r2SCAN run on rhombohedral ordered Sn0.25Ge0.75 (R3m) finished: enthalpy of formation = 0.05 eV atom⁻¹